formula & case & method & remark & result \\
\hline
α-cristobalite SiO$_{2}$(101) with single silanols (one OH per surface Si) at 4.9 per nm² & reaction O-Ru(C5H5)* + O3 → O-Ru(C5H5O3)* (oxidant's insertion; following O-H* + RuCp2 → O-Ru(C5H5)* + CpH; the grafted Ru is bonded to one O and one OH of the surface), surface cell area 1.63 nm² & r²SCAN+rVV10 & the surface has already gained unpaired spins & zero-point correction to the adsorption energy before reaction 0.06 eV \\
(0001) surface of β-Si$_{3}$N$_{4}$ terminated by OH (6.0 nm⁻²) and NH (6.0 nm⁻²) & etch step (*N)2(*NH)Si(OH) + H2O(g) → (*N)(*NH)Si(OH)2 + *NH (H2O breaking the Si-N back bond (to *N), with a neighbouring group of the surface as the proton's relay), 1.50 nm² supercell & r²SCAN+rVV10 & the surface is metastable, as it has a lower form & zero-point correction to the adsorption energy before reaction 0.1 eV; zero-point correction to the reaction energy (from the separated reactants to the product) 0.11 eV \\